Simulation summary

When a (100)-oriented surface of MgLaNO [No. 29] (slab thickness = 11.4 Å) is calculated with GGA-PBEsol, the surface energy is 0.81 J/m2. When ZrTiO4 [C2/m] is calculated with r²SCAN, the volume is 13.0 Å³/atom. When a substitutional silver impurity at the ruthenium site in SrRuIrSi2 [No. 119] (1 in every 5 substituted) is calculated with r²SCAN, the substitution energy is 1.81 eV. We ran r²SCAN on a (010)-oriented surface of IrGaGe2 [No. 63] (slab thickness = 12.8 Å) and found that its density of states within about 0.2 eV of the Fermi level is 0.344 states/eV per atom. We ran PBEsol+DMFT on a (010)-oriented surface of CoSn4 [No. 68] (slab thickness = 5.7 Å) and found that its largest lasting moment of a d shell in the paramagnet is 0.233 μB, its largest instantaneous moment of a d shell is 1.343 μB and its mass enhancement of the quasiparticles is 1.218. We ran r²SCAN on a (11-20) film of SrAl2H2 (about 14 Å thick) and found that its work function is 3.83 eV. When a slab cut parallel to the (111) plane of Ir6Al2B (around 9 Å in thickness, indices relative to the ordered structure's axes, outermost Al exchanged for Cd) is calculated with HSEsol, the calculated band gap is 0.00 eV. When LaCr6S8 [No. 148] is calculated with EV93, the density of states within about 0.4 eV of the Fermi level is 0.535 states/eV per atom.